Compound  Space group  System  Functional  Remark  Result
SnSi₂  I4₁/amd, no. 141  -0.75% biaxial strain in the (001) plane  GFN1-xTB (tight binding)  -  energy relative to the unstrained cell 0.863 meV/atom; mean in-plane stress, positive in tension -0.745 GPa
Sc₃Pd₂Ni  P4/mmm, no. 123  -3% uniaxial strain along [110], other dimensions held  r²SCAN  doubtful  energy relative to the unstrained cell 8.451 meV/atom
Al₃GaC₂O₂  Fmm2, no. 42  +1.6% uniaxial strain along [010]  SCAN+rVV10  -  energy relative to the unstrained cell 2.070 meV/atom; uniaxial stress, positive in tension 3.686 GPa
MgMoN₂  P6₃/mmc, no. 194  -1% uniaxial strain along [0001]  r²SCAN  -  energy relative to the unstrained cell 1.617 meV/atom; uniaxial stress, positive in tension -5.403 GPa
Ag₂GeS₂Te  Cmc2₁, no. 36  +3% shear strain between [010] and [001]  GGA-PBEsol  -  energy relative to the unstrained cell 0.999 meV/atom; shear stress 0.438 GPa
CdIn₂SiO₆  R3, no. 146  +1.5% biaxial strain in the (0001) plane  GGA-PBEsol  -  energy relative to the unstrained cell 6.031 meV/atom; mean in-plane stress, positive in tension 5.560 GPa
zincblende SiC  -  +2.25% shear strain between [110] and [001]  r²SCAN  -  energy relative to the unstrained cell 4.289 meV/atom; shear stress 5.919 GPa
SrMg2P2  P-3m1  +2.4% uniaxial strain along [0001], other dimensions held  r²SCAN  -  energy relative to the unstrained cell 4.344 meV/atom; uniaxial stress, positive in tension 2.526 GPa
InAl₂P₃  I4̄m2, no. 119  +3% uniaxial strain along [001], other dimensions held  GFN1-xTB (tight binding)  -  energy relative to the unstrained cell 5.964 meV/atom; uniaxial stress, positive in tension 2.736 GPa
rutile SnO2  P42/mnm  -2% biaxial strain in the (110) plane  GGA-PBEsol  -  energy relative to the unstrained cell 17.14 meV/atom; mean in-plane stress, positive in tension -11.33 GPa
TaMoAs₂  Imm2, no. 44  +2% biaxial strain in the (100) plane  PET-OMAD-S (machine-learned potential)  -  energy relative to the unstrained cell 9.632 meV/atom; mean in-plane stress, positive in tension 4.567 GPa
GaAl3N4  Amm2  +2% uniaxial strain along [100]  GGA-PBEsol  -  energy relative to the unstrained cell 3.828 meV/atom; uniaxial stress, positive in tension 5.720 GPa